Computed values

According to DFT-r2SCAN, PdFe3N [Pm-3m] has an ε2^inter(0.5 eV) of 47, an ε2^inter(0.75 eV) of 37, an ε2^inter(1 eV) of 19, an ε2^inter(1.25 eV) of 23, an ε2^inter(1.5 eV) of 21 and an ε2^inter(2 eV) of 16.